Crystal, Functional, Remark, Activation energy relative to the separately adsorbed reactants [eV]
the reaction CH3C(O)2CHC(CH3)O* + O* → CH3C(O)2CHC(CH2)O* + OH* on Ru(10-11), optB88-vdW//rev-vdW-DF2, "the same calculation in rev-vdW-DF2 missed its lab check; the barrier may be too low, as DFT didn't follow the whole path", 1.21
step in which adsorbed CHC(O)CC(C)O and adsorbed O react to give adsorbed CC(O)CC(C)O and adsorbed OH on Mo(321), RPBE//rev-vdW-DF2, -, 1.77
reaction of adsorbed Al(CH3)2 with adsorbed RhF6 to form adsorbed Al(CH3)2F and RhF5 on Rh(111), rev-vdW-DF2, "this method missed its lab check; the saddle is only one stage's, and another may be higher; a lower minimum lies just before the saddle; DFT didn't follow the whole path; the top lies below the separated reactants or products", -0.04